[r2SCAN meta-GGA] La2GaTe (space group R-3m): electronic DOS in a window of about ±0.2 eV centered on the Fermi energy = 0.610 states/eV per atom, ⟨v_F⟩ = 3.677 10⁵ m/s
[DFT (PBEsol)] Ir3 Ni7(110) (space group C2/m), d_slab = 10.4 Å: electronic DOS in a window of about ±0.2 eV centered on the Fermi energy = 1.937 states/eV per atom
[SG4] Ni2 Y1 Zn1 (space group Pmma): electronic DOS in a window of about ±0.2 eV centered on the Fermi energy = 0.714 states/eV per atom
[r²SCAN+SOC] Ag1 In1 Pt1 Sc1(110) (space group F-43m), d_slab = 4.7 Å: electronic DOS in a window of about ±0.2 eV centered on the Fermi energy = 0.667 states/eV per atom
[r2SCAN meta-GGA] Ni4 P2 Yb1(001) (space group P4_2/mnm), d_slab = 8.8 Å (remark: doubtful): electronic DOS in a window of about ±0.2 eV centered on the Fermi energy = 1.124 states/eV per atom
[DFT (PBEsol)] Ag1 Ni2 Si1(110) (space group P4/mmm), d_slab = 3.9 Å: electronic DOS in a window of about ±0.2 eV centered on the Fermi energy = 0.627 states/eV per atom
[DFT (PBEsol)] C1 O2 Zr6(10-10) (space group P-31m), d_slab = 19.5 Å: electronic DOS in a window of about ±0.2 eV centered on the Fermi energy = 0.856 states/eV per atom
[r²SCAN+rVV10] Ga1 Ni1 Ta1 (space group P-62m): electronic DOS in a window of about ±0.2 eV centered on the Fermi energy = 0.409 states/eV per atom